First-principles data

1. Si(100)-(2×1) with the dangling bond of every dimer atom saturated by one H, surface Si atom (bonded to 3 Si, and to Hf of the adsorbate; 0.2 Å above the adsorbate-free surface's top heavy atom) beside the adsorbed product of the step Si-H* + HfCp(NMe2)3 → Si-Hf(C5H5)(NMe2)2* + HNMe2, at a coverage of 0.85/nm²: r2SCAN ΔSCF on r2SCAN+rVV10 geometries (remark: its lab check passed, but had no case like this; the product may have lower forms) silicon 2p3/2 ionisation energy referred to the adsorbate-free surface's vacuum level after calibration against a single measured line 103.52 eV, binding energy offset of the silicon 2p3/2 photoemission peak from the substrate's own peak -0.33 eV, initial-state contribution to the substrate-referenced silicon 2p3/2 binding-energy shift -0.37 eV, final-state (screening) contribution to the Si 2p3/2 binding energy shift from the substrate line 0.04 eV